Task: estimate the hybrid DFT (HSE06) result for the (0001) surface of Au2Cu3 (space group R-3m) (7.1 Å film).
Answer: computed VBM–CBM gap 0.00 eV

Q: What does hybrid DFT (HSE06) give for the (110) face of tetragonal Hf₃Ru₂Ni intermetallic (space group P4/mmm) (t_film = 9.0 Å)?
A: The computed VBM–CBM gap is 0.00 eV.

Task: estimate the optPBE-vdW result for tetragonal Ti₃GaN (titanium gallium nitride) (space group P4/mbm).
Answer: computed VBM–CBM gap 0.00 eV

Q: What does hybrid DFT (HSE06) give for the (001) face of tetragonal MoIr₂ intermetallic (space group I4₁/amd) (t_film = 11.5 Å)?
A: The computed VBM–CBM gap is 0.00 eV.

Q: What does HSE12s give for Hf2RuAu6 (space group C2/m)?
A: The computed VBM–CBM gap is 0.00 eV.

Q: What does DFT (PBEsol) give for the (010) surface of Sn2GeSi (space group P21/m) (8.6 Å film, hydrogen-capped)?
A: The computed VBM–CBM gap is 0.97 eV.

In experiments on bulk K2HgSnSe4 (tetragonal), the band gap is 2.01 eV.
Q: What does hybrid DFT (HSE06) give for the (100) face of tetragonal K₂HgSnSe₄ (potassium mercury tin selenide) (space group I4̄2m) (t_film = 12.0 Å)?
A: The computed VBM–CBM gap is 2.62 eV.

Task: estimate the r2SCANh result for tetragonal Ag₂MoTe₄ (silver molybdenum telluride) (space group P4̄2m).
Answer: computed VBM–CBM gap 0.55 eV

Task: estimate the hybrid DFT (HSE06) result for monoclinic Cr₂S₂Se₄W (space group Cm) (remark: doubtful: a missing or small moment may come from starting with too little spin, or none).
Answer: computed VBM–CBM gap 0.99 eV

Q: What does HSE12 give for monoclinic Hf₃S₈Te₂Zr₂ (space group Cm)?
A: The computed VBM–CBM gap is 0.72 eV.

Task: estimate the DFT (PBEsol) result for tetragonal La₂N₂S₂Ti (space group I4/mmm).
Answer: computed VBM–CBM gap 0.26 eV

Task: estimate the DFT (r2SCAN) result for the tetragonal AcAsOZn (100) surface (space group P4/nmm) (t_film = 4.1 Å).
Answer: computed VBM–CBM gap 1.34 eV

Q: What does hybrid DFT (HSE06) give for the (001) face of monoclinic KTcO₃ (potassium technetium oxide) (space group P2₁/m) (t_film = 13.0 Å)?
A: The computed VBM–CBM gap is 2.59 eV.

Task: estimate the DFT (PBEsol) result for tetragonal B₂GeIr₂ (space group I4/mmm).
Answer: computed VBM–CBM gap 0.00 eV

Task: estimate the HISS result for the (100) face of monoclinic Pd₈AuZn₂ intermetallic (space group C2/m) (t_film = 13.1 Å).
Answer: computed VBM–CBM gap 0.00 eV

Q: What does DFT (r2SCAN) give for the tetragonal MgSe₄SiTl₂ (100) surface (space group I4̄2m) (t_film = 7.9 Å)?
A: The computed VBM–CBM gap is 1.24 eV.

Task: estimate the DFT (r2SCAN) result for the tetragonal AuBr₄Cl₂CuRb₂ (100) surface (space group I4/mmm) (t_film = 7.4 Å).
Answer: computed VBM–CBM gap 1.09 eV

Q: What does DD-RSH-CAM give for orthorhombic GeLi₈O₈Sn (space group Amm2)?
A: The computed VBM–CBM gap is 7.08 eV.

Task: estimate the hybrid DFT (HSE06) result for the (100) face of orthorhombic HfNiSi₃ (hafnium nickel silicide) (space group Cmmm) (t_film = 5.8 Å).
Answer: computed VBM–CBM gap 0.00 eV

Task: estimate the HSEsol+SOC result for orthorhombic NbCuSn intermetallic (space group Pnma).
Answer: computed VBM–CBM gap 0.00 eV

Q: What does hybrid DFT (HSE06) give for tetragonal LaTi₂Rh₂ intermetallic (space group I4/mmm)?
A: The computed VBM–CBM gap is 0.00 eV.

Task: estimate the HISS result for a sheet of WMoSSe3 (space group P21/m) (4 layers).
Answer: computed VBM–CBM gap 1.70 eV

Q: What does HSE12 give for the (112̄0) face of trigonal Pt₂Ga₂Al intermetallic (space group P3̄m1) (t_film = 12.7 Å)?
A: The computed VBM–CBM gap is 0.00 eV.

Task: estimate the DFT (r2SCAN) result for the (100) face of monoclinic Nb₄Au intermetallic (space group C2/m) (t_film = 6.7 Å).
Answer: computed VBM–CBM gap 0.00 eV

Task: estimate the HISS result for the (100) face of monoclinic Ga₃Al₂P₅ (gallium aluminum phosphide) (space group C2) (t_film = 17.2 Å).
Answer: computed VBM–CBM gap 2.17 eV

Q: What does rMS-RPBEl give for trigonal LaCu₂P₂ (lanthanum copper phosphide) (space group P3̄m1)?
A: The computed VBM–CBM gap is 0.00 eV.

Task: estimate the DFT (PBEsol) result for orthorhombic Ir₂Si (iridium silicide) (space group Pnma).
Answer: computed VBM–CBM gap 0.00 eV

Task: estimate the hybrid DFT (HSE06) result for the (101̄0) face of rhombohedral CaIr₂RhAl₄ intermetallic (space group R3̄m) (t_film = 3.6 Å).
Answer: computed VBM–CBM gap 0.00 eV

Task: estimate the hybrid DFT (HSE06) result for a 2D sheet of monoclinic Zr₂WTiTe₈ (zirconium tungsten titanium telluride) (space group C2/m) (1-layer-thick film).
Answer: computed VBM–CBM gap 0.00 eV

Q: What does DFT (r2SCAN) give for the (112̄0) face of hexagonal Hf₃O (hafnium oxide) (space group P6₃22) (t_film = 5.5 Å)?
A: The computed VBM–CBM gap is 0.00 eV.

Q: What does hybrid DFT (HSE06) give for the (112̄0) face of rhombohedral CsLiTlBi intermetallic (space group R3m) (t_film = 4.9 Å)?
A: The computed VBM–CBM gap is 1.41 eV.

Q: What does hybrid DFT (HSE06) give for tetragonal Ag₂CuSnSe₄ (silver copper tin selenide) (space group I4̄2m)?
A: The computed VBM–CBM gap is 0.00 eV.